## Mg1 O3 Zn2 in Cmc21, ordered Cmc21 structure with 44% unlike-atom pairs
MACE-MPA-0+D3(BJ) (machine-learned potential) results
energy measured from that of the Cmc21 ordering with an unlike-pair fraction of 56%: 2.230 meV per atom

## TaWS4 in P-6m2
r²SCAN+D3(BJ) results
average volume per atom: 18.7 A^3/atom